crystal & symmetry & case & method & remark & result \\
\hline
rutile TiO$_{2}$ & - & Ti vacancy, charge -1, spin 1/2, about C1 symmetry, nucleus: O with 3 Ti at 1.95 to 1.97 Å, 3.45 Å from the atom with the most spin & DD-PBE0 on HSE06 geometries & this charge is never the stable one; the state is in doubt & ¹⁷O isotropic hyperfine coupling constant -5.56 MHz; ¹⁷O anisotropic HFCC A$_{aniso}$ (A∥ = A$_{iso}$ + 2A_aniso) -3.59 MHz; nuclear quadrupole coupling constant of ¹⁷O 1.63 MHz; atomic spin population (Voronoi partitioning) 0.020 electrons \\
the coherent interface of C54 TiSi2(001) with Al-terminated α-Al2O3(0001) & - & matched at 1:1 surface cells, rotated by 0.1°, Al2O3 strained by 0.4% and -0.2%, with a the shortest axis and c the longest & RPBE & not checked against measurements; an idealized interface; a lower structure may exist; the interface was relaxed in a higher electronic state & energy per unit area to cleave the TiSi$_{2}$ just behind its interfacial layer 1.93 J m⁻² \\
scandium-doped GaN, hexagonal BN-like polymorph with planarity enforced, 16.7% cation-site doping & - & clamped to the wurtzite phase's (0001) plane at -2% biaxial strain, one quasi-random Ga40Sc8N48 cell & r2SCAN+rVV10 & not checked against measurements & unit-cell parameter a 3.170 angstrom; lattice constant c 5.278 angstrom \\
nitrogen substituting for oxygen in amorphous indium gallium zinc oxide (In:Ga:Zn = 5:1:6) & - & at an O site originally bonded to Ga at 1.83 Å, Zn at 1.90 Å, In at 2.20 Å & HSE06 hybrid DFT & a learned potential made the glass; not checked against measurements, and a related check on crystals missed; one site in one model & (−/+) level relative to the valence band maximum 2.03 eV \\
SnMo6S8 & R-3 & r2SCAN structure & LAK & - & v$_{F}$ (Fermi-surface average) 1.71 ×10⁵ m/s \\
SrHg & Pm$\bar{3}$m, No. 221 & r2SCAN structure & r2SCAN + Boltzmann transport with a constant mean free path & not checked against measurements & transverse orbital magnetoresistance Δρ/ρ at Bλ = 100 T nm (averaged over three axes) 1.3 %; transverse orbital magnetoresistance Δρ/ρ at Bλ = 1000 T nm (averaged over three axes) 31 %; ordinary (orbital) longitudinal magnetoresistance averaged over three axes at a field–mean-free-path product of 100 T nm 0.40 %; ordinary (orbital) longitudinal magnetoresistance averaged over three axes at a field–mean-free-path product of 1000 T nm 8.3 % \\
dissociation of adsorbed CH$_{3}$N into CH$_{3}$* and N* on Si-terminated t-MoSi$_{2}$(112) (tetragonal) & - & - & r2SCAN+rVV10//rev-vdW-DF2 & not checked against measurements; the surface itself rearranges & reaction energy E$_{rxn}$, non-interacting separate adsorbates -0.84 eV \\
glassy Ga$_{2}$O$_{3}$ & - & O atom (bonded to 3 Ga; 3.43 Å from the defect) at interstitial H (charge +1; as a hydroxyl; nearest metals Ga at 2.3 Å, Ga at 2.6 Å, Ga at 2.7 Å, Ga at 2.8 Å and Ga at 2.9 Å) & r2SCAN meta-GGA & such values missed their lab check; a learned potential made the glass; includes a lasting rearrangement of the glass & C_Q(¹⁷O) 5.70 MHz; quadrupole asymmetry parameter η 0.59 \\
amorphous MoO3 with 4.1 OH per nm² (a model of molybdenum's native oxide), carrying the product of O-H* + MoO2Cl2 → O-MoO2Cl* + HCl & - & reaction MoO2Cl* + H2 → MoHOCl(OH)*, 1.46 nm² cell, gas at 10 Pa & transition-state theory on r2SCAN+rVV10 & not checked against measurements; one patch of a glass that a learned potential made; the precursor's own reaction is doubtful; the product can fall back, so it assumes a further step that takes 1 s & log10(net TOF / s⁻¹) at 150 °C, without competing reactions -14.8; log10(net TOF / s⁻¹) at 250 °C, without competing reactions -13.3; log10(net TOF / s⁻¹) at 350 °C, without competing reactions -12.9; log10(net TOF / s⁻¹) at 450 °C, without competing reactions -12.5 \\
In-Ga-Zn oxide (amorphous, 1:1:2 metal atomic ratio) & - & Zn atom (bonded to 4 O at 1.91 to 2.02 Å), defect-free, quenched sample 1 & r2SCAN meta-GGA & such values missed their lab check; a learned potential made the glass; the sign means little, as η is near 1 & C_Q (e²qQ/h) of ⁶⁷Zn -22.6 MHz; quadrupole asymmetry parameter η 0.99 \\
reaction 2 Co(iPr-dad)2(g) + 9 AlH3(N(CH3)3)(g) → Co2Al9(s) + 9 N(CH3)3(g) + 12 C2H4(g) + 8 HCN(g) + 35/2 H2(g) & - & iPr-dad: 1,4-diisopropyl-1,4-diazabutadiene & rev-vdW-DF2 & this method missed its lab check, putting depositions too far uphill & ΔE$_{rxn}$ (electronic) 18.38 eV; Gibbs free energy of reaction at 200 °C and 1 bar partial pressure of each gas -8.82 eV; Gibbs free energy of reaction at 300 °C and 1 bar partial pressure of each gas -13.84 eV; Gibbs free energy of reaction at 400 °C and 1 bar partial pressure of each gas -18.86 eV \\
Si(110), with one H on each top Si atom & - & etch step (*Si)(*SiH)2SiF + HF(g) + HF(g) → (*SiH)2SiF2 + *SiH + HF(g) (HF breaking the Si-Si back bond, with a second HF as the proton's relay), 1.25 nm² cell & r2SCAN+rVV10 & this method missed its lab check on barriers & E(TS) − E(adsorbed reactants) 1.85 eV; transition-state energy minus the sum of the isolated reactant energies 1.12 eV; reverse activation barrier measured from an intermediate state 2.41 eV \\
InGaZnO$_{4}$ in the R3m structure with 25% Al occupancy of the In positions (dopant density 3.1×10²¹ cm⁻³) & - & crystal with Ga and Zn in separate layers, periodic array of neutral dopants, at the undoped r2SCAN lattice, no spin-orbit coupling & r2SCAN meta-GGA & not checked against measurements & computed undoped band-gap energy E$_{g0}$ 1.748 eV; computed doped-supercell band gap (filled to empty bands, sampled k-points) 1.787 eV \\
GaN(10$\bar{1}$0) (clean surface) & - & etch step HBr(g) → Br (on 1 Ga) + H (on 1 N) (HBr splitting its H-Br bond, starting over Ga and N), 0.99 nm² cell & r2SCAN+rVV10 & charges from the smooth valence density & total QTAIM charge of the gas-derived atoms with the reaction products adsorbed -0.12 e \\
SiH$_{4}$_ads on copper (111) & - & - & detailed balance with unit sticking on r2SCAN+rVV10//rev-vdW-DF2 & the same calculation in rev-vdW-DF2 missed its lab check on binding energies & lg(k$_{des}$/s⁻¹) at T = 200 °C 8.6; lg(k$_{des}$/s⁻¹) at T = 300 °C 9.7; lg(k$_{des}$/s⁻¹) at T = 400 °C 10.5 \\
Σ3 (111)[1$\bar{1}$0] symmetric tilt grain boundary of CsCl-structured NiAl with substitutional Cl on Ni sites & - & 1.76 solute atoms per nm² & r2SCAN meta-GGA & - & d$_{min}$(Cl-Ni) 2.10 angstrom; d$_{min}$(Cl-Al) 2.36 angstrom; Cl solute Bader net charge -1.04 e; segregation-induced normal expansion of the grain boundary, relative to the undecorated boundary 0.19 angstrom \\
the Sc-rich antiphase boundary on (1 0 0) with displacement vector 1/2[1 -1 1] in CsCl-type ScAl & - & - & r2SCAN meta-GGA & without spin, though a magnetic state lies lower & excess volume per area (against the perfect crystal with as many atoms) 0.63 Å; minimum Al-Al distance 3.37 angstrom; d$_{min}$(Al-Sc) 2.92 angstrom; minimum Sc-Sc distance 3.22 angstrom \\
first transition state in the aqueous cleavage of the Si-H bond of SiH(SiH3)2-H (a cluster model of silicon) by F⁻ & - & 3 further explicit waters, etchant at 1 mol/L, associative path; at this point: Si-F forms & ωB97M-V/SMD//B3LYP-D4 & - & Si-H Wiberg bond order (bond to the leaving group) 0.93; charge of the central Si in Knizia's intrinsic atomic orbital scheme 0.38 e; leaving-hydrogen IAO charge -0.14 e; bond order (Wiberg) of the nascent Si–F bond 0.16 \\
β-Si$_{3}$N$_{4}$ & P6$_{3}$/m, No. 176 & substitutional Sn on the Si site, charge -1, spin 1/2, about Cs symmetry, nucleus: N with 2 Si at 1.68 Å and 1 Sn at 2.03 Å, 2.03 Å from the atom with the most spin & PBEsol on HSE06 geometries & this charge is never the stable one & ¹⁴N Fermi contact hyperfine constant 52.0 MHz; nitrogen-14 anisotropic hyperfine parameter (A∥ − a)/2 7.90 MHz; ¹⁴N quadrupole coupling constant e²qQ/h -1.65 MHz; atomic spin population (Voronoi partitioning) 0.157 electrons \\
Hf$_{0.5}$Zr$_{0.5}$O$_{2}$ in the polar orthorhombic phase (space group Pca2_1, No. 29) with uncompensated V_O on 3.12% of O sites & - & (001) film at +2% biaxial strain, one quasi-random Hf16Zr16O62 cell, single domain, axis 1 the long one and 3 along the polarization as counted from fluorite & r2SCAN+rVV10 & not checked against measurements & out-of-plane d$_{33}$,f of a substrate-clamped film -7.77 pm/V \\
the aqueous oxidation of the Ge-Si bond of Ge(SiH3)(OH)2-SiH3 (a cluster model of SiGe) by peracetic acid with HF & - & 3 further explicit waters, etchant at 1 mol/L, its parts already together, multistep oxidation & ωB97M-V/C-PCM//B3LYP-D4 & this method missed its lab check & ΔG$_{RC}$ relative to isolated reactants (T = 25 °C) 22.4 kJ mol⁻¹; activation free energy from the separated reactants to the first transition state (Si–O bond formation) at 25 °C 84.8 kJ mol⁻¹; ΔG of the pre-cleavage intermediate measured from the separated reactants at 25 °C 67.0 kJ mol⁻¹; Gibbs energy of the second transition state relative to the separated reactants (Ge-O forms, Ge-Si breaks, O-O breaks and H transfer, 25 °C) 74.9 kJ/mol; ΔG(separated reactants → product complex) at 25 °C -448.6 kJ mol⁻¹ \\
Ru(0001), with a quarter layer of O in hcp hollows (2×2) & - & C atom (bonded to 3 H and C) of intact adsorbed HexSH, coverage 0.99 per nm² & r2SCAN ΔSCF on r2SCAN+rVV10 geometries & its lab check passed, but had no case like this & C 1s XPS peak position on a Fermi-referenced binding-energy scale calibrated with one measured line 284.21 eV \\
Sc$_{3}$Cu$_{4}$Si$_{4}$ & Immm, No. 71 & r2SCAN structure, axes a < b < c & r2SCAN + Boltzmann transport with a constant mean free path & this method missed its lab check; so anisotropic that a polycrystal's value can lie far from the mean & Hall carrier concentration n$_{H}$ at 295 K (from the magnitude of the mean R$_{H}$) 0.874 ×10²² cm⁻³; Hall mobility at 295 K normalized to a 1 nm mean free path 2.52 cm2/V·s \\
surface-hydroxylated m-HfO$_{2}$($\bar{1}$11) (2.3 OH_t and 2.3 OH_br per nm²) & - & surface Hf atom (bonded to 6 O, and to N of the adsorbate; 1.5 Å below the adsorbate-free surface's top heavy atom) beside intact adsorbed SiMe3(NMe2), coverage 0.76 per nm² & HSE06 ΔSCF on r2SCAN+rVV10 geometries & its lab check passed, but had no case like this; its calibration, in a metal, may not carry over; less sure for a transition metal in a compound & binding energy E$_{b}$ of the hafnium 4f7/2 level with respect to the vacuum level of the surface without adsorbates (calibrated to one measured line) 21.55 eV \\
amorphous SiO2 with 4.1 OH per nm² & - & reaction O-H* + Mo(NtBu)2(NMe2)2 → O-Mo(NtBu)2(NMe2)* + HNMe2 (Mo(NtBu)2(NMe2)2 = bis(tert-butylimido)bis(dimethylamido)molybdenum) at a full inhibitor layer of acetic acid (bound by AcOH + OH* → C2H3O2* + H2O; 3.4 per nm²), 1.45 nm² cell & ωB97M-V//r2SCAN+rVV10 & not checked against measurements; one patch of a glass that a learned potential made; the slab has a lower form & reaction energy to the adsorbed products, relative to the separated reactants -0.55 eV \\
free pair of neutral neon and krypton atoms & - & lowest electronic state found, relative to the separate atoms & scalar-relativistic r2SCAN & this method missed its lab check on noble gases' repulsion below 80 eV & energy relative to the separated atoms at R = 1.6 Å 8.980 eV; energy relative to the separated atoms at R = 1.8 Å 4.496 eV; energy relative to the separated atoms at R = 2 Å 2.174 eV; energy relative to the separated atoms at R = 2.2 Å 1.018 eV; energy relative to the separated atoms at R = 2.4 Å 0.459 eV; energy relative to the separated atoms at R = 2.6 Å 0.195 eV \\
amorphous TiN with one Ti atom replaced by Re & - & mean over sites & r2SCAN meta-GGA & a learned potential made the glass & electrons lost by Re according to Bader charge analysis 0.79 e; V$_{Bader}$(Re) 16.6 Å³; m_Re 0.0 Bohr magnetons; nearest-neighbor distance of Re 2.00 angstrom \\
Mo & Im$\bar{3}$m, No. 229 & isolated 0.73 nm thick (111) slab, 8 atomic layers & RPBE on rescaled r2SCAN geometries & - & density of states at the Fermi level 0.981 states/(eV atom) \\
surface reaction (CH3)2NNH2_ads → CH3N(CH2)NH2_ads + H_ads on single-crystal Ir(111) & - & - & rev-vdW-DF2 & - & d(C–H) at the transition state for the bond being cleaved 1.52 angstrom; transition-state imaginary-mode wavenumber with immobile slab atoms, sign dropped 791 cm⁻¹; total net Bader charge of the adsorbed species in the TS geometry 0.34 e; zero-point energy contribution to the forward activation barrier -0.17 eV \\
CrCl$_{2}$⁻ formation by gas-phase elimination of atomic Cl from CrCl$_{3}$⁻ & - & - & ωB97M-V//ωB97X-D3(BJ) & not checked against measurements & ΔE of dissociation at 0 K 4.14 eV \\
t-phase HfO$_{2}$ (P42/nmc) with 6.25% Sc (cation-site basis) and 1.56% compensating O vacancies (O-site basis) & - & clamped to the polar phase's (001) plane at -2% biaxial strain, in its own lowest orientation, one quasi-random Hf30Sc2O63 cell & DFT (PBEsol) & not checked against measurements & average ion-clamped dielectric constant ε$_{∞}$ 5.19 \\
gallium zinc oxide (amorphous, 1 Ga per 1 Zn) & - & O atom (neighbours Ga at 1.88 Å (which has 3 O), Ga at 1.92 Å (5 O), Zn at 1.99 Å (4 O); 1.79 Å from the defect) at an O vacancy holding one H (charge -1; as H on metal; the missing O was bonded to 2 Ga and 2 Zn; nearest metals Ga at 1.3 Å, Zn at 1.8 Å, Zn at 2.1 Å, Zn at 3.2 Å and Zn at 3.4 Å) & HSE06 on r2SCAN geometries & such values missed their lab check; a learned potential made the glass; metals trap two of the electrons, and in HSE06 such forms are almost never as stable as charge +1; the sign means little, as η is near 1 & C_Q(¹⁷O) 4.42 MHz; quadrupole asymmetry parameter η 0.91 \\